Measurements on undoped Sb2S3 (orthorhombic, Pnma) find a band gap of 1.7 eV (300 K). At the r2SCANh level, Pd substituting for Sb (3-fold site) in stibnite Sb2S3 in Pnma (1 in 16) shows a calculated widest gap in the density of states around EF of 1.149 eV and a calculated energy separation between the highest filled and lowest empty states of 0.000 eV.
At the LDA level, a neutral Ni vacancy in La2RhNiB2N2 in P-4m2 (32-atom cell, from the pure elements) (remark: doubtful: it includes the strain energy of another functional's geometry) shows an energy of formation of 2.28 eV.
At the r2SCAN level, Mn replacing Ni in wolframite-type NiMoO4 (sublattice concentration 1/4) (remark: not the ground state) shows a total spin magnetic moment of the cell of 11 Bohr magnetons and a largest on-site spin moment of 4.086 Bohr magnetons.
At the HISS level, a sheet of HfZrSe3Te in C2/m (2 layers) shows an ionization potential (IP) of 5.88 eV.
According to r2SCAN, neutral interstitial Ar in silver titanium fluoride (Ag3TiF7) in R3m, No. 160 (33 atoms per supercell, pure elements as reference) has an energy of formation of 1.28 eV.
According to r2SCAN, a (101) slab of Fe-Cu-Al compound FeCu2Al4 in I4/mmm, No. 139 (film 11.5 angstroms in thickness) has an average nearest-neighbor distance of 2.428 Å, an extent of the slab's atomic coordinates along the surface normal of 10.38 Å and a closest atom–atom distance of 2.398 Å.
At the HSE12 level, S replacing O (next to 1 B and 1 P) in stillwellite-type BaBPO5 (sublattice concentration 1/15) shows a calculated widest gap in the density of states around EF of 7.441 eV and a calculated energy separation between the highest filled and lowest empty states of 7.441 eV.
According to M11, potassium lithium titanium sulfide (K2Li2TiS4) in P1, No. 1 has an optical transition energy (median) of 12.46 eV.
At the rev-vdW-DF2 level, the Nb-W-Ir compound Nb6WIr in Amm2, No. 38 shows a density of states N(E) averaged over approximately EF ± 0.4 eV of 0.677 states/eV per atom.
According to PBEsol, Ti2Nb2CN3 in P4/mmm has a frequency of the lowest Γ-point optical mode (negative values denote imaginary frequencies) of 136.7 cm^-1.
According to WC, zinc copper nickel selenide (ZnCu4NiSe8) in R3m, No. 160 has a density of states N(E) averaged over approximately EF ± 0.4 eV of 0.760 states/eV per atom.
At the SevenNet-l3i5 (machine-learned potential) level, P substituting for S (site 5 of 6) in Mg3CdZn2S6 in R3m (1 in 18) shows a substitutional energy of 1.92 eV.
According to LDA, the Hf-Zr-Pt-Au compound HfZrPtAu in P4mm, No. 99 has a mean atomic volume of 18.2 Å³ per atom.
At the sX-LDA level, a (100) slab of magnesium silicide (Mg2Si) in P4/nmm, No. 129 (film 4.1 angstroms in thickness) (remark: doubtful: it includes the strain energy of another functional's geometry) shows a surface formation energy of 0.69 J m⁻².
According to HISS, Bi replacing Sn in a sheet of SnTeS4 (sublattice concentration 1/12) has a calculated widest gap in the density of states around EF of 1.534 eV and a largest on-site spin moment of 0.062 Bohr magnetons.
According to HSE06, a slab cut parallel to the (10-10) plane of Fe-Al compound Fe3Al (t_film ≈ 9 Å, surface ∥ parent {10-10}_hex) has a density of states N(E) averaged over approximately EF ± 0.2 eV of 0.274 states/eV per atom, a spin polarization near EF of -22.56 % and a largest on-site spin moment of 3.026 Bohr magnetons.
According to HSE06, a neutral Tl interstitial in Fr-Tl-In compound FrTl2In in P21/m, No. 11 (supercell size: 32 atoms) has a density of states N(E) averaged over approximately EF ± 0.4 eV of 0.404 states/eV per atom.
At the PBEsol level, antifluorite K2Po(111) surface (film 19.1 angstroms in thickness) shows an EA of 1.90 eV.
According to HSE06, the (100) surface of Al4PAs2Sb in I-42m (8.6 Å film) has an average nearest-neighbor distance of 2.438 Å, an extent of the slab's atomic coordinates along the surface normal of 6.654 Å and a closest atom–atom distance of 2.380 Å.
According to r2SCAN, the W-Mo-Co compound W2MoCo3 in Pmm2, No. 25 has a cell length a of 2.671 Å, a b-axis lattice constant of 3.537 Å, a unit-cell parameter c of 8.239 Å, a density ρ of 13.66 g/cm³, an average nearest-neighbor distance of 2.545 Å and a closest atom–atom distance of 2.509 Å.
According to HSE06, the (100) surface of Sr2MgIn2 in P4/mbm (7.9 Å film) has a calculated energy band gap of 0.00 eV.
According to r2SCAN+D3(BJ)-ATM, a (110) slab of Hf-Ti-Nb-Pd compound HfTiNbPd in P4mm, No. 99 (film 4.6 angstroms in thickness) has a work function φ of 3.97 eV.
At the r2SCAN+rVV10+SOC level, a neutral Ta-on-Pt antisite in Ta4Pt in I4/m (25-atom cell) shows a density of states N(E) averaged over approximately EF ± 0.4 eV of 0.733 states/eV per atom.
Experiment gives bulk YSi2 (phase not stated) a band gap of 0 eV (metallic, no gap). At the MS-PBEl level, a (10-11) slab of yttrium silicide (YSi2) in P6/mmm, No. 191 (film 13.1 angstroms in thickness) shows a calculated energy band gap of 0.00 eV.